Calculated properties

- diamond cubic Si (Fd-3m), interstitial Mn, charge 0, spin 3/2, about C3v symmetry, nucleus: Mn with 10 Si at 2.42 to 2.79 Å, part of the defect and with the most spin: r2SCAN on HSE06 geometries net spin on the atom (in its Voronoi cell) 3.189 electrons
- 4H-carborundum, boron–boron defect pair (B_Si–B_C), 4H polytype, charge -1, spin 1/2, on the hexagonal site of Si and the quasi-cubic site of C, about Cs symmetry, nucleus: Si with 4 C at 1.89 to 1.92 Å, 3.05 Å from the atom with the most spin: PBEsol on HSE06 geometries net spin on the atom (in its Voronoi cell) 0.010 electrons